Computed values

When a silicon-for-hafnium substitution complexed with an oxygen monovacancy in monoclinic hafnium oxide (P2_1/c) is calculated with r2SCAN, the metastable (2+/1+) thermodynamic transition level above the valence band edge is 3.46 eV, the metastable (1+/0) thermodynamic transition level above the valence band edge is 3.03 eV and the metastable (2-/3-) thermodynamic transition level above the valence band edge is 4.50 eV.

We ran HSE06 on N on O's site next to interstitial H in monoclinic ZrO2 (P21/c) (remark: N_O–H_i(+5) may not be converged) and found that its metastable (5+/4+) thermodynamic transition level above the valence band edge is 1.39 eV and its metastable (5+/4+) thermodynamic transition level below the conduction band edge is 3.81 eV.

We ran HSE06 on Ca on Al's site next to Ga on Al's site in alpha-Al2O3 (R-3c) (remark: some electrons of Ca_Al–Ga_Al(-3) may be the host's own) and found that its metastable (2-/3-) thermodynamic transition level above the valence band edge is 7.43 eV and its metastable (2-/3-) thermodynamic transition level below the conduction band edge is 0.67 eV.

We ran HSE06 on a germanium-for-gallium substitution complexed with an oxygen self-interstitial in monoclinic gallium oxide and found that its metastable (1+/0) thermodynamic transition level above the valence band edge is 2.97 eV, its metastable (1+/0) thermodynamic transition level below the conduction band edge is 1.22 eV, its metastable (0/1-) thermodynamic transition level above the valence band edge is 2.40 eV and its metastable (0/1-) thermodynamic transition level below the conduction band edge is 1.78 eV.

We ran HSE06 on an aluminum-for-hafnium substitution complexed with a gallium-for-hafnium substitution in monoclinic ordered Hf0.5Zr0.5O2 (Pc) (ordered mixed crystal) (remark: the host may rearrange around Al_Hf–Ga_Hf(0)) and found that its metastable (0/1-) thermodynamic transition level above the valence band edge is 2.03 eV and its metastable (0/1-) thermodynamic transition level below the conduction band edge is 3.55 eV.